Computed values

harmonic transition-state theory on optB88-vdW//rev-vdW-DF2 predicts that the reaction Cu(P(CH3)3)(acac)* → Cu(CH3C(O)CHC(CH2)O)(P(CH3)3)* + H* on Al-terminated θ-CuAl2(001) precovered with 5.5 CH3 per nm² (1.83 nm² cell, acac: acetylacetonate) (remark: the same calculation in rev-vdW-DF2 missed its lab check on clean surfaces' barriers; the surface itself rearranges; the layer rearranges into a higher form than its reference, and a lower one may exist; it may split as it lands; may be too fast, as any rise to the separated fragments isn't counted) has a decadic logarithm of the forward rate coefficient in s⁻¹ at 200 °C of -1.7, a decadic logarithm of the forward rate coefficient in s⁻¹ at 300 °C of 0.9 and a decadic logarithm of the forward rate coefficient in s⁻¹ at 400 °C of 2.7.
DFT (r2SCAN) predicts that a regular Si atom (as a self-trapping site) near the interface of SiO2 on the polar faces of 4H-SiC (1.4 Å into the amorphous SiO2 from interface 1, the Si face, (0001), of 4H-SiC against SiO2, at a site bonded to 4 O, Fermi level at the VBM of 4H-SiC) (remark: one site in one model; not checked against measurements) has a formation energy referenced to the neutral as-built site, charge state 0 of 0.00 eV.
binary-encounter-Bethe (BEB) theory on G0W0 levels//ωB97X-D3(BJ) gives gaseous CFBr2I (name: dibromofluoroiodomethane) (remark: not checked against measurements) an electron energy at the ionization cross section maximum of 66 eV.
DD-PBE0 on HSE06 geometries gives aluminum-site palladium in α-aluminum(III) oxide (space group R-3c, No. 167) (charge -1, spin 1, about C3 symmetry, nucleus: Al with 6 O at 1.89 to 1.95 Å, 2.68 Å from the atom with the most spin) (remark: the isotropic part lacks core polarization) an isotropic ²⁷Al HFCC of -3.10 MHz and a b(²⁷Al) = (A_∥ − A_iso)/2 of 0.73 MHz.